r²SCAN predicts that the (110) surface of YPtPdIn in F-43m (4.7 Å film) has a calculated band gap Eg of 0.0 eV. r²SCAN+rVV10 gives the tetragonal Co3CuAl4(110) surface in P4/mmm (film thickness 6.0 Å) a surface energy σ of 2.4 J m-2. PET-OMat-S (machine-learned potential) predicts that an Os atom occupying a Ru lattice site (Os_Ru) (site 1 of 3) in tetragonal Ca2Ru3CoGe4 in P-4m2 (1 in every 9 substituted) has an energy of substitution of 0.6 eV. SevenNet-0 (machine-learned potential) predicts that monoclinic CdIn4Sn4 in Cm has a formation energy per atom of 0.0 eV per atom. r²SCAN predicts that a Zr atom occupying a Sc lattice site (Zr_Sc) in cubic MgScNiCu in F-43m (1 in every 8 substituted) has a lattice parameter a of 6.262 Å, an average distance from the impurity site to the 8 nearest atoms of 2.694 Å and a volumetric strain based on volume per atom of 0.133 %. r²SCAN predicts that 3R-CuScO2 has a Voigt–Reuss–Hill shear modulus of 49.36 GPa, a Hill Young's modulus EH of 133.4 GPa, a stiffness matrix element C11 of 224.4 GPa, a stiffness matrix element C12 of 72.44 GPa, a stiffness matrix element C13 of 105.8 GPa and a stiffness matrix element C33 of 395.3 GPa. HSE06 gives the rhombohedral ordered Hg0.5Zn0.5S(11-20) surface in R3m (film thickness 5.9 Å) a calculated lowest direct bandgap of 2.509 eV. r²SCAN gives a neutral In vacancy (V_In) (site 3 of 4) in monoclinic In2AlN3 in Cm (36 atoms per supercell, pure elements as reference) a defect formation enthalpy ΔHf of 6.0 eV. PBEsol predicts that trigonal PdNi3GeSi in P3m1 has a density of states within about 0.4 eV of the Fermi energy of 0.509 states/eV per atom. r²SCAN predicts that tetragonal Fe8Zn in I4/mmm has a total magnetic moment per atom of 2.3 Bohr magnetons per atom. PBEsol predicts that CdHg2SSe2 in Cmc21 (remark: without LO-TO splitting) has a maximum zone-center phonon frequency (no LO-TO splitting) of 271 cm^-1. PBEsol gives the tetragonal CaMgLaAg(110) surface in P4mm (film thickness 5.3 Å) a surface energy σ of 0.8 J m-2. Stillinger-Weber (force field) gives rhombohedral Cd4HgSe2Te3 in R3m a Voigt–Reuss–Hill shear modulus of 21.80 GPa, a Hill Young's modulus EH of 56.55 GPa, a stiffness matrix element C11 of 77.69 GPa, a stiffness matrix element C12 of 31.82 GPa, a stiffness matrix element C13 of 29.47 GPa and a stiffness matrix element C33 of 81.30 GPa. vdW-DF2 gives an As atom occupying a S lattice site (As_S) in trigonal Zr3SSe4Te in P3m1 (1 in every 4 substituted) (remark: doubtful: it includes the strain energy of another functional's geometry) an energy of substitution of 2.2 eV. vdW-DF-C09 gives the tetragonal Ti5Co3Al2(110) surface in P4/mmm (film thickness 8.1 Å) a total magnetic moment per atom of 0.1 Bohr magnetons per atom. LDA gives a neutral Al vacancy (V_Al) (8-fold site) in trigonal PtCu2Al2 in P3m1 (supercell size: 30 atoms) a density of states within about 0.4 eV of the Fermi energy of 0.351 states/eV per atom. HSE06 predicts that a neutral Nb vacancy (site 1 of 2) in Ti4TaNb3C8 in C2/m (48-atom cell, from the pure elements) (remark: doubtful: it includes the strain energy of another functional's geometry) has a defect formation enthalpy ΔHf of 6.3 eV. rev-vdW-DF2 gives monoclinic HfZrTiS4Se2 in Cm a formation energy referenced to the Cm phases of Hf2TiS4Se2 and Zr2TiS4Se2 of -0.817 meV/atom. r²SCAN+SOC predicts that tetragonal AgCu2SbTe4 in I-42m has a density of states within about 0.4 eV of the Fermi energy of 0.270 states/eV per atom. EAM (force field) predicts that the (001) surface of TaW2 in C2/m (18.2 Å film) has a surface energy σ of 2.7 J m-2. HSE06 gives tetragonal HgGeSb2 in I-42d (remark: doubtful: it includes the strain energy of another functional's geometry) a formation energy per atom of 0.0 eV per atom. PBEsol predicts that the (001) surface of WInO4 in P21/c (8.0 Å film) has a surface energy σ of 0.9 J m-2. PBEsol predicts that a neutral Si vacancy (V_Si) (site 7 of 8) in monoclinic GeSi4C2 in Cm (42 atoms per supercell, pure elements as reference) has a defect formation enthalpy ΔHf of 1.4 eV. HSE06 gives a C atom occupying a N lattice site (C_N) (site 3 of 6) in trigonal Zr4TiCrN6 in P3m1 (1 in every 24 substituted) a M_tot per cell of 9.757 μB and a largest on-site spin moment of 2.353 μB.